HSEsol run on Ag2ZnSnTe3S (Cm) finished: calculated least direct gap = 0.46 eV, calculated band gap with spin-orbit coupling = 0.35 eV, density = 5.90 g/cm³, energy above competing phases = 70 meV/atom
r2SCAN run on SrZrTeO6 (P312) finished: net moment = 0.00 μB per atom